First-principles data

At the r2SCAN level, La2NpO6 [Fddd] (no spin) shows a calculated band gap Eg of 0.31 eV.